Simulation summary

With r2SCAN, we obtain for SrAlSn (P6$_3$/mmc, #194) a volume of 29 Å³/atom.
With r2SCAN, we obtain for Sr$_2$ZrNbO$_6$ (P4/mmm, #123) a lattice constant a of 4.091 Å, a lattice constant c of 8.198 Å, a density of 5.512 g/cm³ and a mean distance to the nearest neighbour of 2.201 Å.